We ran HSE06 hybrid DFT on the (001) surface plane of CaZnP (calcium zinc phosphide) (space group C2/m) (12.5 Å thick) and found that its surface energy is 0.52 J/m2.

When a neutral H-site vacancy in HIOSr (space group C2/m) (supercell size: 32 atoms, reference: pure elements) is calculated with N12 (remark: doubtful: it includes the strain energy of another functional's geometry), the formation energy is 2.84 eV.

When a freestanding sheet of Ga2SSe (space group Imm2) (2-layer slab) is calculated with r2SCAN+D3(BJ), the cleavage energy is 0.26 J/m2.

We ran r2SCAN meta-GGA on CN2VW2 (space group P-6m2) and found that its density of states within about 0.4 eV of the Fermi level is 0.359 states/eV per atom.